| compound | case | functional | remark | activation energy [eV] | reverse activation energy [eV] |
|---|---|---|---|---|---|
| Ge(001) 2×1 surface without co-adsorbates | reaction BH* → B* + H* (decomposition of an adsorbed fragment; the group's H moves to a surface Ge atom that is two bonds from its site) bridging the two atoms of one dimer (Ge and Ge), 2.56 nm² surface cell | HSE06-D3(BJ)//r2SCAN+rVV10 | r2SCAN+rVV10 missed its lab check on barriers | 1.92 | 1.61 |